Calculated properties

1. Mg2OsCu3(21-31) slab (R-3m, no. 166): r2SCAN surface formation energy 1.6 J m-2
2. SrGd2O4 (Pnma): r2SCAN+rVV10 net magnetic moment μ 0.0 μ_B/atom
3. Sc2Au(112) slab (Pnma, no. 62): PBEsol WF 3.6 eV
4. double perovskite Sr2CdWO6 (P21/c, no. 14), element: O, face: (0 1 0): r2SCAN+U formation energy of a surface O vacancy 3.31 eV
5. La7Ni16 (I-42m): r2SCAN ΔH_f -0.3 eV atom⁻¹
6. Lu3NbO7 (C2221, no. 20): a search for surface states (r2SCAN) calculated extension of empty surface states into the gap from the conduction band edge 0.00 eV, calculated extent of occupied surface states into the band gap 0.05 eV, calculated energy range of the band gap covered by surface states 0.05 eV
7. barium metaantimonate(10-11) slab (P-31m, no. 162): r2SCAN surface formation energy 0.9 J m-2
8. La2O (P4/mmm), (001) surface: r2SCAN adsorption energy of intact NH3 (r²SCAN) -0.68 eV
9. RbTlSe3 (Cmc21): r2SCAN+rVV10 ΔH_f -0.6 eV atom⁻¹
10. CaMg2F6 (C2/m, no. 12): r2SCAN ΔH_f -3.9 eV atom⁻¹
11. Nd2Te (I4/mmm, no. 139): r2SCAN+rVV10 elongation of the Wulff polyhedron 1.17, Wulff shape flatness 1, fractional area of the dominant set of symmetry-equivalent faces on the Wulff polyhedron 32 %, ⟨γ⟩_Wulff 1.01 J m-2, formation energy E_f of 5 nm NPs -0.922 eV atom⁻¹, ECS sphericity 0.96
12. BiCd2AlO6 (R3): r2SCAN bulk elastic modulus 150 GPa
13. TiRuGe (Ima2, no. 46): PBEsol ΔH_f -0.7 eV atom⁻¹
14. L10 FeNi (P4/mmm): r2SCAN ΔH_f -0.1 eV atom⁻¹
15. Ba3ZnTiWO9(10-10) slab (P63mc, no. 186): r2SCAN (remark: about 1.4 eV more on a face of like energy) electron affinity (semilocal DFT) 1.37 eV, VBM depth below vacuum (semi-local functional) 4.82 eV
16. Zr2AgIn (P4/mmm, no. 123): r2SCAN bulk elastic modulus 106 GPa